First-principles data

Crystal & Symmetry & Case & Theory & Remark & Result \\
\hline
wolfram (W) & Im$\bar{3}$m, #229 & under [221] uniaxial tensile stress & r²SCAN & - & transverse strain (along [1-10], at 30% tensile strain) -3.6 % \\
silicon dioxide (SiO$_{2}$) & P3$_{1}$21, #152 & α-quartz, uniaxial compression along [0001], all other stress components relaxed & r²SCAN & past the first instability in r2SCAN & transverse strain (perpendicular to the load and to [2-1-10], at 14% compressive strain) 5.3 %; transverse strain (perpendicular to the load and to [2-1-10], at 16% compressive strain) 6.7 %; transverse strain (perpendicular to the load and to [2-1-10], at 18% compressive strain) 8.2 %; transverse strain (perpendicular to the load and to [2-1-10], at 19% compressive strain) 9.0 %; transverse strain (perpendicular to the load and to [2-1-10], at 20% compressive strain) 9.8 %; transverse strain (perpendicular to the load and to [2-1-10], at 22% compressive strain) 11.2 % \\
cadmium(II) telluride (CdTe) & F$\bar{4}$3m, #216 & under [100] uniaxial tensile stress & r²SCAN & - & transverse strain (perpendicular to the load and to [010], at 1% tensile strain) -0.4 %; transverse strain (perpendicular to the load and to [010], at 2.5% tensile strain) -1.0 %; transverse strain (perpendicular to the load and to [010], at 5% tensile strain) -1.9 %; transverse strain (perpendicular to the load and to [010], at 7.5% tensile strain) -2.8 %; transverse strain (perpendicular to the load and to [010], at 10% tensile strain) -3.7 %; transverse strain (perpendicular to the load and to [010], at 12.5% tensile strain) -4.5 % \\
titanium mononitride (TiN) & Fm$\bar{3}$m, #225 & stretched along [111] with all other stress components relaxed to a constant 2 GPa hydrostatic tension, stress and strain in excess of their hydrostatic values & r²SCAN & past the first instability in r2SCAN & transverse strain (along [1-10], at 30% tensile strain) -3.5 %; transverse strain (along [1-10], at 32.5% tensile strain) -3.5 %; transverse strain (along [1-10], at 35% tensile strain) -3.5 %; transverse strain (along [1-10], at 37.5% tensile strain) -3.5 %; transverse strain (along [1-10], at 40% tensile strain) -3.6 %; transverse strain (along [1-10], at 42.5% tensile strain) -3.6 % \\
aluminium (Al) & Fm$\bar{3}$m, #225 & stretched along [100] with all other stress components relaxed to a constant 8 GPa hydrostatic pressure, stress and strain in excess of their hydrostatic values & r²SCAN & past the first instability in r2SCAN & transverse strain (perpendicular to the load and to [010], at 32.5% tensile strain) -4.9 %; transverse strain (perpendicular to the load and to [010], at 35% tensile strain) -5.1 %; transverse strain (perpendicular to the load and to [010], at 37.5% tensile strain) -5.3 %; transverse strain (perpendicular to the load and to [010], at 40% tensile strain) -5.4 %; transverse strain (perpendicular to the load and to [010], at 42.5% tensile strain) -5.6 % \\
elemental silicon (Si) & Fd$\bar{3}$m, #227 & stretched along [100] with all other stress components relaxed to a constant 2 GPa hydrostatic tension, stress and strain in excess of their hydrostatic values & r²SCAN & - & transverse strain (perpendicular to the load and to [010], at 15% tensile strain) -2.4 %; transverse strain (perpendicular to the load and to [010], at 17.5% tensile strain) -2.6 %; transverse strain (perpendicular to the load and to [010], at 20% tensile strain) -2.7 %; transverse strain (perpendicular to the load and to [010], at 22.5% tensile strain) -2.8 %; transverse strain (perpendicular to the load and to [010], at 25% tensile strain) -3.0 %; transverse strain (perpendicular to the load and to [010], at 27.5% tensile strain) -3.4 % \\
iridium (Ir) & Fm$\bar{3}$m, #225 & stretched along [111] with all other stress components relaxed to a constant 8 GPa hydrostatic pressure, stress and strain in excess of their hydrostatic values & r²SCAN & past the first instability in r2SCAN & transverse strain (perpendicular to the load and to [1-10], at 10% tensile strain) -1.6 %; transverse strain (perpendicular to the load and to [1-10], at 12.5% tensile strain) -1.9 %; transverse strain (perpendicular to the load and to [1-10], at 15% tensile strain) -2.3 %; transverse strain (perpendicular to the load and to [1-10], at 17.5% tensile strain) -2.6 %; transverse strain (perpendicular to the load and to [1-10], at 20% tensile strain) -2.9 %; transverse strain (perpendicular to the load and to [1-10], at 22.5% tensile strain) -3.2 % \\
NiAl & Pm-3m & under a constant hydrostatic tension of 2 GPa, in tension along [111], other stresses relaxed, stress and strain counted from the hydrostatic state & r²SCAN & past the first instability in r2SCAN & transverse strain (along [1-10], at 12.5% tensile strain) -2.3 %; transverse strain (along [1-10], at 15% tensile strain) -2.8 %; transverse strain (along [1-10], at 17.5% tensile strain) -3.3 %; transverse strain (along [1-10], at 20% tensile strain) -3.8 %; transverse strain (along [1-10], at 22.5% tensile strain) -4.2 %; transverse strain (along [1-10], at 25% tensile strain) -4.7 % \\
cobalt disilicide (CoSi$_{2}$) & Fm$\bar{3}$m, #225 & C1 (fluorite) structure, fully relaxed tensile deformation in the [100] direction & r²SCAN & run without spin, though a magnetic state lies lower at the highest stress; past the first instability in r2SCAN & transverse strain (perpendicular to the load and to [010], at 15% tensile strain) -4.9 %; transverse strain (perpendicular to the load and to [010], at 17.5% tensile strain) -5.5 %; transverse strain (perpendicular to the load and to [010], at 20% tensile strain) -6.1 %; transverse strain (perpendicular to the load and to [010], at 22.5% tensile strain) -6.6 %; transverse strain (perpendicular to the load and to [010], at 25% tensile strain) -7.0 %; transverse strain (perpendicular to the load and to [010], at 27.5% tensile strain) -7.4 % \\
ruthenium metal (Ru) & P6$_{3}$/mmc, #194 & stretched along [0001] with all other stress components relaxed to a constant 4 GPa hydrostatic pressure, stress and strain in excess of their hydrostatic values & r²SCAN & past the first instability in r2SCAN & transverse strain (perpendicular to the load and to [2-1-10], at 10% tensile strain) -1.7 %; transverse strain (perpendicular to the load and to [2-1-10], at 12.5% tensile strain) -2.0 %; transverse strain (perpendicular to the load and to [2-1-10], at 15% tensile strain) -2.4 %; transverse strain (perpendicular to the load and to [2-1-10], at 17.5% tensile strain) -2.9 %; transverse strain (perpendicular to the load and to [2-1-10], at 20% tensile strain) -3.3 %; transverse strain (perpendicular to the load and to [2-1-10], at 22.5% tensile strain) -3.7 % \\
titanium (Ti) & P6$_{3}$/mmc, #194 & under [0001] uniaxial tensile stress & r²SCAN & in r2SCAN the structure is unstable, or nearly so, even before it's strained & transverse strain (along [2-1-10], at 45% tensile strain) -8.0 %; transverse strain (along [2-1-10], at 47.5% tensile strain) -8.2 %; transverse strain (along [2-1-10], at 50% tensile strain) -8.2 % \\
tantalum mononitride (TaN) & P$\bar{6}$m2, #187 & WC-type, uniaxial tension along [10$\bar{1}$0], other stress components relaxed & r²SCAN & - & transverse strain (along [-12-10], at 15% tensile strain) -2.5 %; transverse strain (along [-12-10], at 17.5% tensile strain) -2.7 %; transverse strain (along [-12-10], at 20% tensile strain) -2.9 %; transverse strain (along [-12-10], at 22.5% tensile strain) -3.1 % \\
tantalum metal (Ta) & Im$\bar{3}$m, #229 & stretched along [111] with all other stress components relaxed to a constant 4 GPa hydrostatic pressure, stress and strain in excess of their hydrostatic values & r²SCAN & - & transverse strain (perpendicular to the load and to [1-10], at 1% tensile strain) -0.3 %; transverse strain (perpendicular to the load and to [1-10], at 2.5% tensile strain) -0.8 %; transverse strain (perpendicular to the load and to [1-10], at 5% tensile strain) -1.6 %; transverse strain (perpendicular to the load and to [1-10], at 7.5% tensile strain) -2.4 %; transverse strain (perpendicular to the load and to [1-10], at 8.8% tensile strain) -2.9 % \\
aluminium nitride (AlN) & P6$_{3}$mc, #186 & WZ structure, constant hydrostatic P = 4 GPa, tension ∥ [0001], other σ$_{ij}$ relaxed, σ and ε referenced to the hydrostatic state at P & r²SCAN & - & transverse strain (along [2-1-10], at 1% tensile strain) -0.2 %; transverse strain (along [2-1-10], at 2.5% tensile strain) -0.5 %; transverse strain (along [2-1-10], at 5% tensile strain) -0.8 %; transverse strain (along [2-1-10], at 7.5% tensile strain) -1.1 %; transverse strain (along [2-1-10], at 10% tensile strain) -1.3 %; transverse strain (along [2-1-10], at 12.5% tensile strain) -1.5 % \\
gallium(III) nitride (GaN) & P6$_{3}$mc, #186 & ordered alloy with Sc on 1 of 2 Ga sites, hexagonal wurtzite, P3m1-symmetric GaScN$_{2}$ cell with no net charge, containing pure Sc (0001) atomic layers, stretched along [0001], free of lateral and shear stress & r²SCAN & - & transverse strain (perpendicular to the load and to [2-1-10], at 1% tensile strain) -0.3 %; transverse strain (perpendicular to the load and to [2-1-10], at 2.5% tensile strain) -0.7 %; transverse strain (perpendicular to the load and to [2-1-10], at 5% tensile strain) -1.4 %; transverse strain (perpendicular to the load and to [2-1-10], at 7.5% tensile strain) -2.0 %; transverse strain (perpendicular to the load and to [2-1-10], at 10% tensile strain) -2.4 %; transverse strain (perpendicular to the load and to [2-1-10], at 12.5% tensile strain) -2.8 % \\
NiSi & Pnma & MnP-type structure, axes b < a < c, in tension along [001], other stresses relaxed & r²SCAN & - & transverse strain (along [100], at 1% tensile strain) 0.2 %; transverse strain (along [100], at 2.5% tensile strain) 0.5 %; transverse strain (along [100], at 5% tensile strain) 0.8 %; transverse strain (along [100], at 7.5% tensile strain) 2.1 %; transverse strain (along [100], at 10% tensile strain) 2.3 %; transverse strain (along [100], at 12.5% tensile strain) 1.7 % \\
gallium(III) arsenide (GaAs) & F$\bar{4}$3m, #216 & under [100] uniaxial tensile stress & r²SCAN & - & transverse strain (perpendicular to the load and to [010], at 1% tensile strain) -0.3 %; transverse strain (perpendicular to the load and to [010], at 2.5% tensile strain) -0.7 %; transverse strain (perpendicular to the load and to [010], at 5% tensile strain) -1.4 %; transverse strain (perpendicular to the load and to [010], at 7.5% tensile strain) -1.9 %; transverse strain (perpendicular to the load and to [010], at 10% tensile strain) -2.4 %; transverse strain (perpendicular to the load and to [010], at 12.5% tensile strain) -2.8 % \\
hafnium dioxide (HfO$_{2}$) & P2$_{1}$/c, #14 & baddeleyite phase, a < b < c, β = 100°, uniaxial compression along [010], all other stress components relaxed & r²SCAN & past the first instability in r2SCAN & transverse strain (along [100], at 10% compressive strain) 3.2 % \\
RuAl & Pm-3m & under a constant hydrostatic pressure of 8 GPa, in tension along [111], other stresses relaxed, stress and strain counted from the hydrostatic state & r²SCAN & run without spin, though a magnetic state lies lower at the highest stress; past the first instability in r2SCAN & transverse strain (perpendicular to the load and to [1-10], at 15% tensile strain) -3.8 %; transverse strain (perpendicular to the load and to [1-10], at 17.5% tensile strain) -4.4 %; transverse strain (perpendicular to the load and to [1-10], at 20% tensile strain) -5.1 %; transverse strain (perpendicular to the load and to [1-10], at 22.5% tensile strain) -5.7 %; transverse strain (perpendicular to the load and to [1-10], at 25% tensile strain) -6.3 %; transverse strain (perpendicular to the load and to [1-10], at 27.5% tensile strain) -6.9 % \\
InAs & F-43m & in tension along [111], other stresses relaxed & r²SCAN & - & transverse strain (perpendicular to the load and to [1-10], at 15% tensile strain) -2.0 %; transverse strain (perpendicular to the load and to [1-10], at 16.4% tensile strain) -2.0 %; transverse strain (perpendicular to the load and to [1-10], at 17.5% tensile strain) -2.0 %; transverse strain (perpendicular to the load and to [1-10], at 18.8% tensile strain) -1.9 %; transverse strain (perpendicular to the load and to [1-10], at 20% tensile strain) -1.8 % \\
indium(III) phosphide (InP) & F$\bar{4}$3m, #216 & stretched along [111] with all other stress components relaxed to a constant 8 GPa hydrostatic pressure, stress and strain in excess of their hydrostatic values & r²SCAN & - & transverse strain (perpendicular to the load and to [1-10], at 1% tensile strain) -0.3 %; transverse strain (perpendicular to the load and to [1-10], at 2.5% tensile strain) -0.7 %; transverse strain (perpendicular to the load and to [1-10], at 5% tensile strain) -1.4 %; transverse strain (perpendicular to the load and to [1-10], at 7.5% tensile strain) -2.1 %; transverse strain (perpendicular to the load and to [1-10], at 10% tensile strain) -2.7 %; transverse strain (perpendicular to the load and to [1-10], at 12.5% tensile strain) -3.1 % \\
Ga2O3 & C2/m & β-gallia-type structure, axes b < c < a, β = 104°, in tension along [001], other stresses relaxed & r²SCAN & - & transverse strain (along [010], at 1% tensile strain) 0.0 %; transverse strain (along [010], at 2.5% tensile strain) 0.0 %; transverse strain (along [010], at 5% tensile strain) 0.0 %; transverse strain (along [010], at 6.2% tensile strain) 0.0 %; transverse strain (along [010], at 7.5% tensile strain) -0.1 %; transverse strain (along [010], at 7.8% tensile strain) -0.2 % \\
tungsten silicide (WSi$_{2}$) & I4/mmm, #139 & C11b lattice, tensile axis [001], 4 GPa isotropic pressure maintained, all other σ$_{ij}$ relaxed, σ and ε taken from the pressurized state & r²SCAN & - & transverse strain (perpendicular to the load and to [100], at 1% tensile strain) -0.2 %; transverse strain (perpendicular to the load and to [100], at 2.5% tensile strain) -0.4 %; transverse strain (perpendicular to the load and to [100], at 5% tensile strain) -0.9 %; transverse strain (perpendicular to the load and to [100], at 7.5% tensile strain) -1.3 % \\
metallic rhodium (Rh) & Fm$\bar{3}$m, #225 & under [111] uniaxial compressive stress & r²SCAN & run without spin, though a magnetic state lies lower at the highest stress & transverse strain (along [1-10], at 0.8% compressive strain) 0.2 %; transverse strain (along [1-10], at 2% compressive strain) 0.5 %; transverse strain (along [1-10], at 4% compressive strain) 1.0 %; transverse strain (along [1-10], at 6% compressive strain) 1.6 %; transverse strain (along [1-10], at 8% compressive strain) 2.4 %; transverse strain (along [1-10], at 10% compressive strain) 3.4 % \\